Computed values

## Na2ZnPH in P21/m, (100) surface, 12.0 Å film
LDA results
remark: doubtful: it includes the strain energy of another functional's geometry
specific surface energy: 0.35 J m⁻²

## (11-20)-oriented Cu2PtRh surface in R3m, rhombohedral, 6.6 Å film
PBEsol results
specific surface energy: 2.26 J m⁻²